With r2SCAN, we obtain for La₃Tl₂ (P4/mbm) an E_f of -0.5 eV per atom.

Calculations on Ge2Si (Pmma) with r2SCAN yield an E_f of 0.0 eV per atom.

Calculations on Dy2Pt2O7 (Fd-3m) with r2SCAN yield an E_f of -2.3 eV per atom.

With r2SCAN+rVV10, we obtain for TlAcTe₂ (R3̄m) an E_f of -1.3 eV per atom.

Calculations on Zr7N9 (P-31m) with r2SCAN yield an E_f of -1.7 eV per atom.

Calculations on Mg11Mo12O48 (C2/m) with r2SCAN+U yield an E_f of -2.3 eV per atom.

Calculations on Ti₄Ge₇MoF₃₂ (P1) with r2SCAN+U+rVV10 yield an E_f of -2.8 eV per atom.

With r2SCAN, we obtain for Sc₃ZrC₂NH₂ (R3m) an E_f of -1.1 eV per atom.

With r2SCAN+rVV10, we obtain for CuInTiS₃ (Cmcm) an E_f of -0.9 eV per atom.

Calculations on HfNbC₂ (P4/mmm) with r2SCAN yield an E_f of -0.9 eV per atom.

Calculations on CuAg₃Au₂ (C2/m) with r2SCAN yield an E_f of 0.0 eV per atom.

With r2SCAN, we obtain for LiTbP₄O₁₂ (C2/c) an E_f of -2.7 eV per atom.